tetragonal Bi2LaRh (space group P4/nmm) by r2SCAN+rVV10 -> abs(m_spin) on Rh (SOC) 0.46 Bohr magnetons, net spin moment with SOC 0.51 μB per formula unit
orthorhombic Cu3O4Ra (space group Cmmm) by r2SCAN+U -> abs(m_spin) on Cu (SOC) 0.60 Bohr magnetons
La4IrO7 (space group C2/m) by r2SCAN -> abs(m_spin) on Ir (SOC) 0.12 Bohr magnetons, net spin moment with SOC 0.25 μB per formula unit
trigonal PuCm2O6 (space group P-3m1) by r2SCAN+U -> abs(m_spin) on Pu (SOC) 2.85 Bohr magnetons, magnitude of the Cm spin magnetic moment with spin-orbit coupling 5.90 Bohr magnetons, abs(m_spin) on O (SOC) 0.09 Bohr magnetons, net spin moment with SOC 15.54 μB per formula unit
monoclinic AuCoPd3 (space group Cm) by r2SCAN -> abs(m_spin) on Co (SOC) 2.30 Bohr magnetons, net spin moment with SOC 2.75 μB per formula unit
tetragonal CoHf2Si2 (space group P4/mbm) by r2SCAN -> abs(m_spin) on Co (SOC) 0.76 Bohr magnetons
Tl2Cu2US4 (space group C2/m) by r2SCAN -> abs(m_spin) on U (SOC) 1.77 Bohr magnetons, net spin moment with SOC 1.87 μB per formula unit
EuPt4B (space group P6/mmm) by r2SCAN -> abs(m_spin) on Eu (SOC) 6.63 Bohr magnetons, net spin moment with SOC 6.69 μB per formula unit
Tl2CoF4 (space group C2/m) by r2SCAN+U -> abs(m_spin) on Co (SOC) 2.62 Bohr magnetons
monoclinic Na3PuTe6Y2 (space group C2/m) by r2SCAN+rVV10 -> abs(m_spin) on Pu (SOC) 4.78 Bohr magnetons
rhombohedral I6InNpTl2 (space group R3) by r2SCAN+U -> abs(m_spin) on Np (SOC) 3.74 Bohr magnetons, net spin moment with SOC 3.89 μB per formula unit
BaTiIrO6 (space group P312) by r2SCAN -> abs(m_spin) on Ir (SOC) 1.07 Bohr magnetons, abs(m_spin) on O (SOC) 0.16 Bohr magnetons
tetragonal Am2BaS5Zn (space group I4/mcm) by r2SCAN -> abs(m_spin) on Am (SOC) 5.67 Bohr magnetons, abs(m_spin) on S (SOC) 0.08 Bohr magnetons, net spin moment with SOC 11.68 μB per formula unit
monoclinic BaFe2IrO8 (space group C2/m) by r2SCAN+U -> abs(m_spin) on Fe (SOC) 3.73 Bohr magnetons, abs(m_spin) on Ir (SOC) 0.86 Bohr magnetons
UPdPt6 (space group P4/mmm) by r2SCAN -> abs(m_spin) on U (SOC) 0.39 Bohr magnetons
monoclinic F7MoTl3 (space group Cm) by r2SCAN+U -> abs(m_spin) on Mo (SOC) 1.17 Bohr magnetons, net spin moment with SOC 2.00 μB per formula unit
tetragonal CoSnTi4 (space group P4/mcc) by r2SCAN -> abs(m_spin) on Ti (SOC) 0.38 Bohr magnetons
monoclinic Na3Sc2Se6U (space group C2/m) by r2SCAN -> abs(m_spin) on U (SOC) 2.45 Bohr magnetons, net spin moment with SOC 2.87 μB per formula unit
monoclinic CoIO2Sb (space group P2_1/m) by r2SCAN+U+rVV10 -> abs(m_spin) on Co (SOC) 2.53 Bohr magnetons
tetragonal Ba2O6PuU (space group I4/m) by r2SCAN+U -> abs(m_spin) on U (SOC) 0.92 Bohr magnetons, abs(m_spin) on Pu (SOC) 4.09 Bohr magnetons, net spin moment with SOC 5.78 μB per formula unit
orthorhombic Fe6Hf5Ta (space group Cmmm) by r2SCAN -> abs(m_spin) on Fe (SOC) 1.18 Bohr magnetons
Cs2TlMo3F12 (space group C2/m) by r2SCAN+U -> abs(m_spin) on Mo (SOC) 1.69 Bohr magnetons, net spin moment with SOC 3.00 μB per formula unit
tetragonal CrNbO6Ta (space group P4_2nm) by r2SCAN+U -> abs(m_spin) on Cr (SOC) 2.51 Bohr magnetons, abs(m_spin) on Nb (SOC) 0.37 Bohr magnetons
monoclinic Mn2Te4Ti (space group C2/m) by r2SCAN -> abs(m_spin) on Mn (SOC) 4.29 Bohr magnetons, abs(m_spin) on Ti (SOC) 1.01 Bohr magnetons, net spin moment with SOC 10.02 μB per formula unit